Calculated properties

Calculations on cubic perovskite KVF3 with WC (remark: not the ground state) yield a maximum atom-resolved spin moment of 2.273 μB.
Calculations on TiBr2 (space group Fm-3m, No. 225) with PBEsol yield a maximum atom-resolved spin moment of 1.603 μB.